Simulation summary

Formula & Space group & Theory & Net moment [μB per atom] \\
\hline
PbCu2S3 & Cc & DFT-HSE06 & 0.00 \\